## MgCa<sub>3</sub>Te<sub>4</sub> (space group Cmmm)
r²SCAN+rVV10 results
B<sub>0</sub>: 44 GPa

## Al<sub>3</sub>Mg<sub>7</sub> (space group C2/m)
r²SCAN results
B<sub>0</sub>: 50 GPa